Ni9VSc2 (space group P4/mmm), Zr replacing vanadium, substituted fraction x = 1/4 / HSE06 / ΔE_sub -0.99 eV
Ir2HfSc (space group P4/mmm), Ti replacing Sc, substituted fraction x = 1/8 / r²SCAN / ΔE_sub 0.80 eV
α-GeSe, Co replacing Ge, substituted fraction x = 1/16 / HSE06 (remark: doubtful: it includes the strain energy of another functional's geometry) / ΔE_sub -0.27 eV
NbSeO5 (space group P1), Bi replacing Nb (6-fold site), substituted fraction x = 1/4 / PBEsol / ΔE_sub 6.94 eV
Y2TeSe (space group R3m), Cl substituting for Se, 1 in 7 / HSE06 / ΔE_sub 1.88 eV
VNbO5 (space group Pnma), Hf replacing vanadium, substituted fraction x = 1/4 / r2SCAN+D3(BJ)-ATM / ΔE_sub 0.42 eV
Rh2FeSe4 (space group P-1), Cu replacing Fe, substituted fraction x = 1/4 / PBEsol / ΔE_sub 0.19 eV
In2GaAlAs4 (space group R3m), Si substituting for Al, 1 in 4 / r²SCAN (remark: doubtful) / ΔE_sub 1.93 eV
Co2Fe (space group P-3m1), Ru replacing Fe, substituted fraction x = 1/12 / r²SCAN / ΔE_sub 0.78 eV
Pb6S5Se (space group P-3m1), N substituting for S (site 2 of 3), 1 in 15 / SevenNet-0 (machine-learned potential) / ΔE_sub 3.09 eV
Ga8Ag3Y3 (space group C2/m), Sc replacing Y (17-fold site), substituted fraction x = 1/6 / r²SCAN / ΔE_sub 0.56 eV
Ga6N2PAs3 (space group P1), S replacing N (site 2 of 2), substituted fraction x = 1/4 / SOGGA (remark: doubtful: it includes the strain energy of another functional's geometry) / ΔE_sub -0.75 eV